r2SCAN+U predicts that Cr4 F12 K3 (Pm) has a largest atomic moment of 3.14 μB, a magnetisation of 0.64 T and a lead of parallel spins over the best other order of 4 meV per magnetic atom.
HSE gives K2 Na1 Sb1 (P63/mmc) a calculated least direct gap of 1.00 eV.
r²SCAN predicts that KPt4Ge2 (Cmmm) has a calculated band gap of 0.00 eV.
r²SCAN predicts that Au2 Ga1 Sc1 (Fm-3m) has a bulk modulus of 120 GPa.